First-principles data

- Ni7GaB2 (space group I4/mmm): DFT-r2SCAN interband ε2 (0.5 eV) 71, interband ε2 (0.75 eV) 74, interband ε2 (1 eV) 53, interband ε2 (1.25 eV) 38, interband ε2 (1.5 eV) 33, interband ε2 (2 eV) 21
- orthorhombic Al3Ag2IrZrHf2 (space group Amm2): DFT-r2SCAN interband ε2 (3 eV) 12, interband ε2 (5 eV) 9.6
- tetragonal Rh4TiZr3 (space group P4/mmm): DFT-r2SCAN interband ε2 (0.5 eV) 84, interband ε2 (0.75 eV) 50, interband ε2 (1 eV) 33, interband ε2 (1.25 eV) 30, interband ε2 (1.5 eV) 21, interband ε2 (2 eV) 17
- tetragonal Rh3Cr2 (space group I4/mmm): DFT-r2SCAN interband ε2 (3 eV) 25, interband ε2 (5 eV) 6.0
- monoclinic GaSc4Te2Se (space group P2/m): DFT-r2SCAN interband ε2 (3 eV) 8.7, interband ε2 (5 eV) 8.3
- orthorhombic AgYSi2 (space group Cmcm): DFT-r2SCAN interband ε2 (0.5 eV) 44, interband ε2 (0.75 eV) 35, interband ε2 (1 eV) 41, interband ε2 (1.25 eV) 34, interband ε2 (1.5 eV) 23, interband ε2 (2 eV) 19
- V2Ir5Pd (space group Amm2): DFT-r2SCAN interband ε2 (0.5 eV) 91, interband ε2 (0.75 eV) 58, interband ε2 (1 eV) 47, interband ε2 (1.25 eV) 47, interband ε2 (1.5 eV) 53, interband ε2 (2 eV) 54
- tetragonal MnZr2Si2 (space group P4/mbm): DFT-r2SCAN interband ε2 (0.5 eV) 38, interband ε2 (0.75 eV) 34, interband ε2 (1 eV) 30, interband ε2 (1.25 eV) 29, interband ε2 (1.5 eV) 25, interband ε2 (2 eV) 18